Computed values

compound	space group	functional	result
Li$_2$PaNpO$_6$	R$\bar{3}$	r2SCAN	mean Bader charge (Li) 0.90 e; mean Bader charge (Pa) 3.00 e; mean Bader charge (Np) 2.71 e; mean Bader charge (O) -1.25 e
Co$_3$PtN	Pm$\bar{3}$m	r2SCAN	mean Bader charge (Co) 0.74 e; mean Bader charge (Pt) -0.85 e; mean Bader charge (N) -1.38 e